DFT results

We ran DFT-HSE06 on triclinic O49Te24 (No. 1) and found that its computed electronic band gap Eg with SOC included is 4.04 eV.
We ran vdW-DF-cx on NbSiSb (P4/nmm) and found that its ΔHf is -0.49 eV atom⁻¹.
We ran DFT-r2SCAN on the (110) surface of ScCuSb (F-43m) and found that its surface energy σ is 0.82 J/m².
When monoclinic Br2Cl2Hg2Zn (No. 5) is calculated with r2SCAN+rVV10, the crystallographic density Dx is 6.05 g/cm^3, the formation energy ΔEcp relative to the most competing phases is 47 meV atom⁻¹ and the cohesive energy of the solid is 2.10 eV atom⁻¹.
We ran r2SCAN+rVV10 on Li2TaNbO4 (Pmma) and found that its crystallographic density Dx is 7.76 g/cm^3, its formation energy ΔEcp relative to the most competing phases is -3 meV atom⁻¹ and its cohesive energy of the solid is 6.36 eV atom⁻¹.
We ran the study of doping limits (r2SCAN+rVV10, against HSE06's band edges) on trigonal ordered MgTe0.25Se0.75 (No. 156) and found that its p-type doping limit above the VBM is -0.10 eV, its E_CBM − E_pin for n-type doping is -0.52 eV and its larger of the doping-limit offsets EC − E_lim(n) and E_lim(p) − EV is -0.10 eV.
When cubic K2O3Sn2 (No. 199) is calculated with DFT-HSE06, the computed band gap Eg is 1.85 eV.
We ran r2SCAN+rVV10 on tetragonal BaLa2O2 (No. 139) and found that its ΔHf is -2.44 eV atom⁻¹.
When a (0001)-oriented trigonal NiPt surface (No. 156) is calculated with DFT-r2SCAN, the surface energy σ is 1.09 J/m².
We ran DFT (LDA) on Ni4Ga3Ge4 (R3m) and found that its crystallographic density Dx is 7.96 g/cm^3, its formation energy ΔEcp relative to the most competing phases is 29 meV atom⁻¹ and its total density of states (TDOS) at EF is 0.29 per eV per atom.
When tetragonal Ca2Sb (No. 139) is calculated with DFT-r2SCAN, the bulk elastic modulus is 38 GPa.
When orthorhombic GeMg14Te16 (No. 35) is calculated with r2SCAN+rVV10, the crystallographic density Dx is 3.91 g/cm^3, the formation energy ΔEcp relative to the most competing phases is 38 meV atom⁻¹ and the cohesive energy of the solid is 3.13 eV atom⁻¹.